Formula & Space group & Theory & Result \\
\hline
AgCrTiS4 & Cm & r2SCAN meta-GGA & conduction-band effective mass 0.75 m_e \\
LaNiPdSb$_2$ & P4/nmm & r2SCAN meta-GGA & absorption cross section per unit volume of a small sphere in water from 400 to 700 nm 17 μm²/μm³; absorption cross section per unit volume of a small sphere in water from 700 to 1350 nm 7.4 μm²/μm³ \\
FeIn$_2$Sc$_6$ & P-62m & r2SCAN meta-GGA & main component V$_{zz}$ of the EFG tensor at Fe 1.67 ×10²¹ V/m²; η$_Q$(Fe) 0.00; main component V$_{zz}$ of the EFG tensor at In 17.7 ×10²¹ V/m²; η$_Q$(In) 0.00; absolute value of eQV_zz/h at the indium nucleus 331 MHz; highest NQR transition frequency for In 55.1 MHz \\
Cs$_2$HfS$_6$Sc$_2$ & C2/m & r2SCAN+rVV10 & conduction-band effective mass 0.74 m_e \\
Au$_3$Ga$_4$GeLa$_2$ & P-4m2 & r2SCAN meta-GGA & ε$_2$^inter(3 eV) 14; ε$_2$^inter(5 eV) 7.0 \\
ordered Sr$_{0.5}$Ca$_{0.5}$S & P6$_3$/mmc & r2SCAN+rVV10 & main component V$_{zz}$ of the EFG tensor at Sr -4.40 ×10²¹ V/m²; η$_Q$(Sr) 0.00; absolute value of eQV_zz/h at the strontium nucleus 32.4 MHz; highest NQR transition frequency for Sr 5.41 MHz; main component V$_{zz}$ of the EFG tensor at Ca 0.24 ×10²¹ V/m²; η$_Q$(Ca) 0.00 \\
AlBa$_2$EuO$_5$ & P2$_1$ & r2SCAN meta-GGA & effective density of states in the valence band at 300 K 1.1e+20 cm^-3; energy separation to the next valence band of the same spin 0.37 eV; energy spacing ΔE between the α- and β-spin valence-band tops 1.26 eV \\
Al$_8$InSr$_5$ & R-3m & r2SCAN meta-GGA & In 5s PDOS per atom integrated over occupied states 1.2; centre of gravity of the occupied In 5s states with respect to the Fermi energy -5.60 eV; In 5p PDOS per atom integrated over occupied states 2.5; centre of gravity of the occupied In 5p states with respect to the Fermi energy -2.46 eV; Al 3p PDOS per atom integrated over occupied states 2.6; centre of gravity of the occupied Al 3p states with respect to the Fermi energy -2.39 eV \\
C$_{11}$H$_{15}$N$_5$OS$_2$ & P-1 & r2SCAN+rVV10 & conduction-band effective mass 24.00 m_e \\
Ba$_5$Sb & C2/m & r2SCAN meta-GGA & ρλ along the worst axis 58.0 ×10⁻¹⁶ Ω m²; spin polarisation of the current -1 % \\
La2Pt3CuSi4 & P-4m2 & r2SCAN meta-GGA & Cu 3d PDOS per atom integrated over occupied states 9.7; centre of gravity of the occupied Cu 3d states with respect to the Fermi energy -3.29 eV; Si 3p PDOS per atom integrated over occupied states 2.9; centre of gravity of the occupied Si 3p states with respect to the Fermi energy -3.68 eV \\
CrO$_8$Rb$_3$ & I-42m & r2SCAN shifted to the HSE06 gap & n$_o$(589 nm) 1.79; c-axis refractive index at 589 nm 1.81 \\